Calculated properties

1. Ca$_{2}$CdNi$_{2}$ (space group Immm): DFT-HSE06 density of states N(E) averaged over approximately E$_{F}$ ± 0.2 eV 0.390 states/eV per atom
2. Nb4W (space group I4/m), +0.75% biaxial strain in the (001) plane: DFT-PBEsol density of states N(E) averaged over approximately E$_{F}$ ± 0.2 eV 1.132 states/eV per atom, E$_{strain}$ 1.425 meV atom⁻¹, average in-plane stress (tensile positive) 1.724 GPa
3. Ta$_{5}$MoSi$_{2}$ (space group P$\bar{4}$m2): DFT-r2SCAN density of states N(E) averaged over approximately E$_{F}$ ± 0.2 eV 0.847 states/eV per atom
4. MgLu$_{3}$N (space group Pm$\bar{3}$m): DFT-PBEsol density of states N(E) averaged over approximately E$_{F}$ ± 0.2 eV 1.071 states/eV per atom, VRH shear modulus G 51.18 GPa, polycrystalline Young's modulus (Hill) 127.6 GPa, elastic tensor component C$_{11}$ 134.6 GPa, elastic tensor component C$_{12}$ 58.49 GPa, elastic tensor component C$_{44}$ 62.43 GPa